## CrB-type CaSi (Cmcm), (001) surface, 9.7 Å film
RPBE results
workfunction: 3.3 eV